Calculated properties

crystal & space group & functional & max. AM spin splitting [eV] & avg. altermagnetic splitting ΔE$_{avg}$ [eV] & stabilization energy of the best altermagnetic state over the best non-altermagnetic state [meV per magnetic atom] \\
\hline
GdBiO3 & Pnma & DFT (r2SCAN) & 0.06 & 0.007 & 0.1 \\
Co$_{3}$F$_{4}$O$_{2}$ & P2$_{1}$/c & r2SCAN+U & 0.20 & 0.036 & 12.2 \\
F$_{5}$MgV & C2/c & r2SCAN+U & 0.04 & 0.010 & 0.0 \\
Ba$_{2}$CeMnO$_{5}$ & P2$_{1}$/c & r2SCAN+U & 0.02 & 0.004 & 1.2 \\
double perovskite LiO$_{6}$OsSm$_{2}$ & - & DFT (r2SCAN) & 0.08 & 0.017 & -1.1 \\